Simulation summary

hexagonal BaMg6Zn4 (P-6m2), (20-21) surface / r²SCAN / surface energy per unit area: 0.82 J/m²
hexagonal BaAg3Te3 (P63/m), (21-31) surface / r²SCAN / surface energy per unit area: 0.30 J/m²
In7NbSe20 (P1), (110) surface / r²SCAN+rVV10 / surface energy per unit area: 0.21 J/m²
orthorhombic Sc2BiTe (Pbcm), (010) surface / r²SCAN / surface energy per unit area: 0.75 J/m²
D023 MnPd3 (I4/mmm), (001) surface / r²SCAN / surface energy per unit area: 1.72 J/m²
orthorhombic TiCuGe (Pnma), (112) surface / r²SCAN / surface energy per unit area: 1.67 J/m²
triclinic Bi3VO7 (P-1), (01-1) surface / r²SCAN / surface energy per unit area: 0.46 J/m²
rhombohedral Sc2Se2S (R-3m), (0001) surface / r²SCAN+rVV10 / surface energy per unit area: 0.15 J/m²
orthorhombic ordered BaCd0.125Zn1.875O3 (Fmm2), (001) surface / r²SCAN / surface energy per unit area: 0.91 J/m²
Li2InAlTe4 (C2), (210) surface / r²SCAN+rVV10 / surface energy per unit area: 0.48 J/m²
hexagonal LaPdPb (P-62m), (10-11) surface / r²SCAN / surface energy per unit area: 0.98 J/m²
orthorhombic YCu4Si2 (Cmmm), (131) surface / r²SCAN / surface energy per unit area: 1.49 J/m²